Calculated properties

W2Al (I4/mcm, No. 140); HSE12s; computed band gap 0.0 eV
TaNbGe (Fmmm, No. 69), -1% uniaxial strain along [001]; GGA-PBEsol; DOS within ~0.2 eV of EF 0.610 states/eV per atom; energy relative to the unstrained structure 1.337 meV/atom; uniaxial stress σ (positive in tension) -2.757 GPa
Ti4MoCo5 (P4/mmm); r²SCAN; magnetization M 0.5 Bohr magnetons per atom
LuInOSe2 (P4/nmm, No. 129); MS1; formation energy -1.7 eV atom⁻¹
NbRu4Mo (P-6m2, No. 187), on the lattice of NbW4Mo; r²SCAN+rVV10; computed band gap 0.0 eV
Y2SnSe (R-3m); r²SCAN; softest optical mode frequency at q = 0 (negative if unstable) 119.0 1/cm
Fe4GaAlSn2 (Pmmm, No. 47); BLYP (remark: doubtful: it includes the strain energy of another functional's geometry); formation energy 0.3 eV atom⁻¹
CdHg2Zn2Se5 (R3m, No. 160); GGA-PBEsol; formation energy -0.4 eV atom⁻¹